Compound; Symmetry; System; Functional; Change of volume to the rutile form [%]; Calculated change of the functional's gap to the rutile form [eV]
cubic PdAl2; Fm-3m, No. 225; type: rutile; a second structure type; 12.9; 0.00